Computed values

- H$_{6}$SiC$_{2}$P$_{2}$O$_{6}$ [P6$_{3}$]: r²SCAN+rVV10 theoretical band gap 5.63 eV
- CrTlGeSeS$_{3}$ [R$\bar{3}$]: DFT (r2SCAN) total magnetic moment per atom 0.00 Bohr magnetons per atom
- Ag$_{3}$As [Pmmn]: DFT (r2SCAN) cell volume per atom 17.8 Å^3/atom
- LiAg2GaF6 [P21/c]: DFT (r2SCAN) cell volume per atom 11.6 Å^3/atom
- RuK$_{4}$Sb$_{3}$F$_{24}$ [Pmmm]: PBE0 (remark: the magnetic order is undecided) total magnetic moment per atom 0.09 Bohr magnetons per atom
- Mg3W2O10 [C2/c]: r²SCAN+U bulk modulus B 127 GPa
- Ru13Ir14 [Fm-3m]: DFT (r2SCAN) theoretical band gap 0.00 eV
- WHoO$_{4}$Br [P$\bar{1}$]: DFT (r2SCAN) bulk modulus B 75 GPa
- WYCa$_{5}$O$_{5}$NF$_{6}$ [P1]: derived from HSE06, and from the study of self-trapping (r²SCAN+rVV10, with the carrier's self-interaction removed), with any spin-orbit correction theoretical bandgap with any SOC correction, minus the depth of the hole polaron level 2.37 eV
- NaAs$_{4}$S$_{6}$Br [C2/m]: HSE06+D3 cell volume per atom 24.2 Å^3/atom
- Ti$_{2}$PtO$_{6}$ [P4$_{2}$/mnm]: DFT (r2SCAN) total magnetic moment per atom 0.00 Bohr magnetons per atom
- Ta3AsS6 [P63/mcm]: DFT-PBEsol rigidity modulus 56 GPa, Young's modulus 132 GPa